Simulation summary

Ru (0001), bare, reaction RuCp2 → C10H9Ru* + H* (by C-H scission; RuCp2 = bis(cyclopentadienyl)ruthenium) at a full inhibitor layer of aniline (bound by aniline → C6H6N* + ½ H2; 1.9 per nm²), 1.57 nm² cell, gas at 10 Pa; transition-state theory on rev-vdW-DF2//r2SCAN+rVV10 (remark: not checked against measurements; assumes that the H is carried off; with estimated vibrations); log10 of the net rate per site in s⁻¹ at 150 °C, ignoring competing reactions: 4.0; log10 of the net rate per site in s⁻¹ at 250 °C, ignoring competing reactions: 3.3; log10 of the net rate per site in s⁻¹ at 350 °C, ignoring competing reactions: 2.8
amorphous Al2O3 with 7.2×10¹⁴ OH/cm², reaction Mo(cht)(CO)3 → Mo(cht)(CO)2* + CO (Mo(cht)(CO)3 = tricarbonyl(cycloheptatriene)molybdenum) at a full inhibitor layer of ethanol (bound by EtOH + OH* → C2H5O* + H2O; 5.4 per nm²), 1.11 nm² cell, gas at 10 Pa; transition-state theory on r2SCAN+rVV10 (remark: not checked against measurements; from a constrained structure, not a true saddle; one patch of a glass that a learned potential made; the final products' energy is unknown; the slab has a lower form; with estimated vibrations); log10 of the net rate per site in s⁻¹ at 150 °C, ignoring competing reactions: -57.6; log10 of the net rate per site in s⁻¹ at 250 °C, ignoring competing reactions: -47.0; log10 of the net rate per site in s⁻¹ at 350 °C, ignoring competing reactions: -39.8
amorphous HfO2 with 6.7×10¹⁴ OH/cm², reaction OH* + BuPO3H2 → O2P(OH)Bu* + H2O (BuPO3H2 = butylphosphonic acid), 1.19 nm² cell, gas at 10 Pa; transition-state theory on r2SCAN+rVV10 (remark: this method missed its lab check on sticking probabilities; a higher saddle may lie on the way; a lower path may exist; one patch of a glass that a learned potential made; with estimated vibrations); log10 of the net rate per site in s⁻¹ at 150 °C, ignoring competing reactions: 4.3; log10 of the net rate per site in s⁻¹ at 250 °C, ignoring competing reactions: 4.3; log10 of the net rate per site in s⁻¹ at 350 °C, ignoring competing reactions: 4.3; log10 of the net rate per site in s⁻¹ at 450 °C, ignoring competing reactions: 4.2
a-Si3N4 with 4.3 NH2/nm² and 4.3 NH/nm², reaction N-H* + MoO2Cl2 → N-MoO2Cl* + HCl at a full inhibitor layer of acetic acid (bound by AcOH + NH2* → C2H3O2* + NH3; 4.3 per nm²), less one molecule per cell,, 1.16 nm² cell, gas at 10 Pa; transition-state theory on ωB97M-V//r2SCAN+rVV10 (remark: not checked against measurements; its edge-sharing tetrahedra may be unusually reactive; one patch of a glass that a learned potential made; the slab has a lower form; with estimated vibrations); log10 of the net rate per site in s⁻¹ at 250 °C, ignoring competing reactions: 0.2; log10 of the net rate per site in s⁻¹ at 400 °C, ignoring competing reactions: 0.2; log10 of the net rate per site in s⁻¹ at 550 °C, ignoring competing reactions: 0.1
W (110), bare, reaction MoCl5 → MoCl4* + Cl* at a full inhibitor layer of butyltrihydroxysilane (bound by Si(nBu)(OH)3 → SiC4H11O3* + ½ H2; 5.4 per nm²), 1.48 nm² cell, gas at 10 Pa; transition-state theory on rev-vdW-DF2//r2SCAN+rVV10 (remark: not checked against measurements; each molecule is taken to wait as the bound ion; from a constrained structure, not a true saddle; the adsorbed precursor is ionized, so this holds only at about one per cell; the final products' energy is unknown; the inhibitors move aside, over an unknown barrier; with estimated vibrations); log10 of the net rate per site in s⁻¹ at 250 °C, ignoring competing reactions: -44.0; log10 of the net rate per site in s⁻¹ at 400 °C, ignoring competing reactions: -33.6; log10 of the net rate per site in s⁻¹ at 550 °C, ignoring competing reactions: -27.8
bare TiN(100) slab, reaction MoO2Br2 → MoO2Br* + Br*, 1.16 nm² cell, gas at 10 Pa; transition-state theory on rev-vdW-DF2//r2SCAN+rVV10 (remark: this method missed its lab check on sticking probabilities; the product can fall back, so it assumes a further step that takes 1 s); log10 of the net rate per site in s⁻¹ at 150 °C, ignoring competing reactions: -6.1; log10 of the net rate per site in s⁻¹ at 250 °C, ignoring competing reactions: -4.9; log10 of the net rate per site in s⁻¹ at 350 °C, ignoring competing reactions: -4.0; log10 of the net rate per site in s⁻¹ at 450 °C, ignoring competing reactions: -3.4
Cu (111), bare, reaction Hf(NMe2)4 → C8H23HfN4* + H* (by C-H scission; Hf(NMe2)4 = tetrakis(dimethylamido)hafnium) at a full inhibitor layer of benzotriazole (bound by benzotriazole → C6H4N3* + ½ H2; 4.7 per nm²), 1.48 nm² cell, gas at 10 Pa; transition-state theory on r2SCAN+rVV10 (remark: not checked against measurements; a surface atom is drawn up, over an unknown barrier; from a constrained structure, not a true saddle; the final products' energy is unknown; with estimated vibrations); log10 of the net rate per site in s⁻¹ at 150 °C, ignoring competing reactions: -44.5; log10 of the net rate per site in s⁻¹ at 250 °C, ignoring competing reactions: -37.0; log10 of the net rate per site in s⁻¹ at 350 °C, ignoring competing reactions: -31.9
amorphous SiO2 with 4.1×10¹⁴ OH/cm², reaction O-H* + RuCpEt(CO)2 → O-Ru(C5H5)(CO)2* + C2H6 (RuCpEt(CO)2 = dicarbonyl(cyclopentadienyl)(ethyl)ruthenium) at a full inhibitor layer of (dimethylamino)trimethylsilane (bound by SiMe3(NMe2) + H* → SiC3H9* + C2H7N; 2.8 per nm²), 1.45 nm² cell, gas at 10 Pa; transition-state theory on r2SCAN+rVV10 (remark: not checked against measurements; from a constrained structure, not a true saddle; one patch of a glass that a learned potential made; the final products' energy is unknown; the slab has a lower form; with estimated vibrations); log10 of the net rate per site in s⁻¹ at 150 °C, ignoring competing reactions: -39.8; log10 of the net rate per site in s⁻¹ at 250 °C, ignoring competing reactions: -32.4; log10 of the net rate per site in s⁻¹ at 350 °C, ignoring competing reactions: -27.4
Si(100)-(2×1) with two H per dimer, one on each dimer atom, reaction Si-H* + Ru(cymene)(chd) → Si-Ru(chd)(cymene·H)* (Ru(cymene)(chd) = (1,3-cyclohexadiene)(p-cymene)ruthenium), 1.18 nm² cell, gas at 10 Pa; transition-state theory on r2SCAN+rVV10 (remark: this method missed its lab check on sticking probabilities; a higher saddle may lie on the way; a lower path may exist; crowded by its periodic images; the product can fall back, so it assumes a further step that takes 1 s; the product is barely a minimum; with estimated vibrations); log10 of the net rate per site in s⁻¹ at 150 °C, ignoring competing reactions: -17.5; log10 of the net rate per site in s⁻¹ at 250 °C, ignoring competing reactions: -16.9; log10 of the net rate per site in s⁻¹ at 350 °C, ignoring competing reactions: -16.5; log10 of the net rate per site in s⁻¹ at 450 °C, ignoring competing reactions: -16.2
amorphous TiO2 with 4.1×10¹⁴ OH/cm², reaction O-H* + TiCl4 → O-TiCl3* + HCl at a full inhibitor layer of butanethiol (bound by BuSH + OH* → C4H9S* + H2O; 2.7 per nm²), less one molecule per cell,, 1.46 nm² cell, gas at 10 Pa; transition-state theory on optB88-vdW//r2SCAN+rVV10 (remark: not checked against measurements; a higher saddle may lie on the way; an unconfirmed saddle; one patch of a glass that a learned potential made; with estimated vibrations); log10 of the net rate per site in s⁻¹ at 150 °C, ignoring competing reactions: 3.4; log10 of the net rate per site in s⁻¹ at 250 °C, ignoring competing reactions: 4.2; log10 of the net rate per site in s⁻¹ at 350 °C, ignoring competing reactions: 4.2
hydroxylated monoclinic ZrO2(-111), with 4.5 bridging OH per nm², reaction [C5H7O2]* + Ru(EtCp)2 → EtCp* + [C5H7O2]Ru(EtCp)* (Ru(EtCp)2 = bis(ethylcyclopentadienyl)ruthenium) at a full inhibitor layer of acetylacetone (enol) (bound by Hacac + OH* → C5H7O2* + H2O; 3.0 per nm²), 1.33 nm² cell, gas at 10 Pa; transition-state theory on HSE06-D3(BJ)//r2SCAN+rVV10 (remark: not checked against measurements; from a constrained structure, not a true saddle; the final products' energy is unknown; with estimated vibrations); log10 of the net rate per site in s⁻¹ at 150 °C, ignoring competing reactions: -68.9; log10 of the net rate per site in s⁻¹ at 250 °C, ignoring competing reactions: -56.1; log10 of the net rate per site in s⁻¹ at 350 °C, ignoring competing reactions: -47.4
amorphous InGaZnO4 with 6.9×10¹⁴ OH/cm², reaction MoO2Cl2 → MoO2Cl* + Cl*, 1.16 nm² cell, gas at 10 Pa; transition-state theory on optB88-vdW//r2SCAN+rVV10 (remark: r2SCAN+rVV10 missed its lab check on sticking probabilities; no saddle was found; one patch of a glass that a learned potential made; the adsorbed molecule has a nearly broken bond; the product can fall back, so it assumes a further step that takes 1 s; the slab has a lower form); log10 of the net rate per site in s⁻¹ at 150 °C, ignoring competing reactions: 4.3; log10 of the net rate per site in s⁻¹ at 250 °C, ignoring competing reactions: 4.2; log10 of the net rate per site in s⁻¹ at 350 °C, ignoring competing reactions: 3.8; log10 of the net rate per site in s⁻¹ at 450 °C, ignoring competing reactions: 1.6
AlN(0001), with NH2 on three in four of the top Al atoms and NH3 on the rest, reaction N-H* + Hf(OtBu)4 → N-Hf(OtBu)3* + tBuOH (Hf(OtBu)4 = tetrakis(tert-butoxo)hafnium), 1.00 nm² cell, gas at 10 Pa; transition-state theory on optB88-vdW//r2SCAN+rVV10 (remark: r2SCAN+rVV10 missed its lab check on sticking probabilities; crowded by its periodic images; the polar slab has an unscreened field); log10 of the net rate per site in s⁻¹ at 150 °C, ignoring competing reactions: -5.1; log10 of the net rate per site in s⁻¹ at 250 °C, ignoring competing reactions: -4.4; log10 of the net rate per site in s⁻¹ at 350 °C, ignoring competing reactions: -4.9; log10 of the net rate per site in s⁻¹ at 450 °C, ignoring competing reactions: -5.2
bare Mo(110), reaction SiPh(OMe)3 → C9H13O3Si* + H* (by C-H scission; SiPh(OMe)3 = trimethoxy(phenyl)silane), 1.12 nm² cell, gas at 10 Pa; transition-state theory on rev-vdW-DF2//r2SCAN+rVV10 (remark: this method missed its lab check on sticking probabilities; crowded by its periodic images; with estimated vibrations); log10 of the net rate per site in s⁻¹ at 150 °C, ignoring competing reactions: 3.4; log10 of the net rate per site in s⁻¹ at 250 °C, ignoring competing reactions: 4.2; log10 of the net rate per site in s⁻¹ at 350 °C, ignoring competing reactions: 4.2; log10 of the net rate per site in s⁻¹ at 450 °C, ignoring competing reactions: 4.1
Cu2O(100) with 5.6 bridging OH per nm² (a model of copper's native oxide), reaction [C2H3O2]* + Hf(NMe2)4 → NMe2* + [C2H3O2]Hf(NMe2)3* (Hf(NMe2)4 = tetrakis(dimethylamido)hafnium) at a full inhibitor layer of acetic acid (bound by AcOH + OH* → C2H3O2* + H2O; 5.6 per nm²), less one molecule per cell,, 1.43 nm² cell, gas at 10 Pa; transition-state theory on optB88-vdW//r2SCAN+rVV10 (remark: not checked against measurements; from a constrained structure, not a true saddle; in the adsorbed product the ligand only bridges to the surface; other bonds change too; the product can fall back, so it assumes a further step that takes 1 s; the top lies beyond the product, and no barrier on the way was located; with estimated vibrations); log10 of the net rate per site in s⁻¹ at 350 °C, ignoring competing reactions: -19.1